## Na2CuAsSe4 [I-42m]
GGA-PBEsol results
min. optical phonon freq. at Γ (imag. as negative): 48.43 cm-1